Simulation summary

Crystal & Space group & Case & Theory & Calculated energy band gap [eV] \\
\hline
(100) LaAuN surface & P4/nmm & 5.5 Å film & DFT (r2SCAN) & 0.00 \\